DFT results

1. H-terminated Si(111) (one H per surface Si atom), etch step (*Si)GeH3 + H2O(g) → *SiH + GeH3(OH)(g) (H2O breaking the last Ge-Si back bond), 1.15 nm² surface cell: r²SCAN+rVV10 (remark: its k-points omit Γ, so the gap may be too wide) E_LUMO − E_vac of the slab (after the step, any gaseous product desorbed) -3.62 eV